Computed values

At the r2SCAN level, rhombohedral Ga5Al2As4Sb3 in R3m (-0.5% (10-10) biaxial strain) shows a cell volume per atom of 25.3 Å³/atom.